Simulation summary

1. AgGaSe2 (P-4m2): PBEsol single-crystal elastic constant C44 24.12 GPa, ν_VRH 0.363, isotropic aggregate VP 3.837 km s⁻¹, transverse elastic wave velocity in the polycrystal 1.780 km s⁻¹, ΘD (elastic) 206.0 K; vs lab value: AgGaSe2 (chalcopyrite, I-42d): Debye temperature = 156 K
2. GaAlNP (P-4m2, No. 115): vdW-DF3-opt1 cell volume per atom 15.2 Å³ per atom
3. Ta3V (Cmcm): PBEsol density ρ 14.88 g/cm^3, average nearest-neighbour interatomic distance 2.732 angstrom, lattice parameter along the a axis 9.017 angstrom, unit-cell edge length b 9.135 angstrom, c-axis length 3.217 angstrom, ⟨d⟩ from the Ta site to its 14 NNs 2.976 angstrom
4. FeCo3Pt2 (P2/m, No. 10): PBEsol electronic density of states near the Fermi level (within about 0.2 eV) 1.101 states/eV per atom, spin polarisation of the electronic states near the Fermi level -56.91 %, Hill-averaged shear modulus GH 103.4 GPa, Hill Young's modulus EH 270.6 GPa, maximum local spin moment 2.764 Bohr magnetons, ν_VRH 0.308